Computed values

According to ωB97M-V without VV10//ωB97X-D3(BJ), gaseous AsMe2(SMe) (name: (methanethiolato)dimethylarsine) (remark: not checked against measurements) has an orientationally averaged static electronic polarizability of 14.3 Å^3.
According to r2SCAN + Boltzmann transport with a constant mean free path, La2Au in Pnma (r2SCAN structure, axes b < a < c) (remark: this method missed its lab check; so anisotropic that a polycrystal's value can lie far from the mean) has an apparent carrier conc. n_Hall at 295 K (from magnitude of avg. R_H) of 2.76 ×10²² cm⁻³ and a μ_H/λ at 295 K (mean free path λ in nm) of 1.09 cm² V⁻¹ s⁻¹.
According to optB88-vdW//r2SCAN+rVV10, the reaction O-H* + AlHMe2 → O-AlHMe* + CH4 (AlHMe2 = hydridodimethylaluminium) on model SiOCH: methylated a-SiO₂, 2.8 Si-CH₃ nm⁻², 1.4 OH nm⁻² (lateral cell area: 1.45 nm²) (remark: r2SCAN+rVV10 missed its lab check on barriers; one patch of a glass that a learned potential made; the slab may have a lower form) has a reaction barrier from the adsorbed state of 0.52 eV and a transition-state level, with the zero of energy at the separated reactants of -0.62 eV.
At the HSE06 on r2SCAN+rVV10 geometries level, a polar o-phase (Pca21) ZrO₂ (011) film with 8 layers of metal ions and vacuum on both sides (P ∥ c, F⁻(ads) on the P+ face and H⁺(ads) on the P− face, 1 of each per 38 Å² cell) (remark: not checked against measurements; sensitive to the arrangement of H; the k-mesh can miss a band edge) shows an electron affinity of the P+ face measured from the bulk E_C of 3.83 eV and an electron affinity from the bulk CBM at the negative polar surface of 1.26 eV.